Simulation summary

Crystal	Symmetry	Case	Functional	Result
Mg3Sc4Ti	P4/mmm	-	PBEsol	incompressibility 55 GPa
rhombohedral perovskite LaCuO3	-	-1.2% uniaxial strain along [0001]	r2SCAN+SOC	D(E) averaged from about 0.2 eV below to about 0.2 eV above EF 0.254 states/eV per atom; strain energy 1.147 meV per atom; axial stress under uniaxial loading (tensile positive) -2.674 GPa